First-principles data

| Crystal | Symmetry | Case | Method | Result |
|---|---|---|---|---|
| InAl2As2Sb | I-4m2 | on the lattice of GaAl2As2Sb | DFT (r2SCAN) | mean electron mass 0.35 electron masses |
| Al2InN3 | I-4m2 | - | DFT-PBEsol | density 4.872 g/cm³; mean distance to the nearest neighbour 1.947 Å; lattice constant a 3.234 Å; lattice constant c 13.74 Å; mean distance from the N site to its 4 nearest neighbours 1.986 Å |
| zinc-blende BN | - | -1% biaxial strain in the (111) plane | PW91 | mean electron mass 0.39 electron masses |
| In2CuAu | P-3m1 | - | PET-MAD-S 1.6 (machine-learned potential) | lowest optical phonon at the zone centre (negative if imaginary) 79.73 cm⁻¹ |